Simulation summary

compound	space group	experiment	method	result
MnLiK2H6	P-3m1	-	DFT (r2SCAN)	formation energy -0.29 eV/atom
Ta2ZrB6	P6/mmm	-	DFT (r2SCAN)	formation energy -0.81 eV/atom
AgThPO	P4/nmm	-	DFT (r2SCAN)	volume 17.5 Å³/atom
FeSi-type manganese monosilicide(110) slab	-	-	DFT (r2SCAN)	surface energy 1.83 J/m2
InSiAs	Imm2	-	r2SCAN+rVV10	bulk modulus 68 GPa
ZrOTe	P4/nmm	-	hybrid DFT (HSE06)	calculated least direct gap 1.50 eV; calculated band gap with spin-orbit coupling 1.02 eV
ReO3-type aluminum fluoride	-	AlF3 (R-3c): cohesive energy 2067.5 kJ/mol (298.15 K, enthalpy of atomisation at 298 K); AlF3 (hexagonal, R-3c): formation enthalpy -1504.1 kJ/mol, or -3.8972 eV/atom (298 K)	the RPA on formation and cohesion (on r2SCAN's orbitals)	cohesive energy by the RPA 5.19 eV per atom; formation energy by the RPA -3.84 eV per atom
HfPt2Si(132) slab	Cmcm	-	DFT (r2SCAN)	work function 4.27 eV
HgAg2TeBr2	Cmc21	-	hybrid DFT (HSE06)	calculated band gap 1.84 eV
CaNbF6	R-3m	-	hybrid DFT (HSE06)	calculated band gap 2.24 eV
BaRh2	Fd-3m	-	DFT (r2SCAN)	formation energy -0.15 eV/atom
CoMn	Pm-3m	-	DFT (r2SCAN)	largest atomic moment 3.02 μB; magnetisation 2.05 T; size of the spin polarisation at Fermi level 85 %; lead of parallel spins over the best other order 48 meV per magnetic atom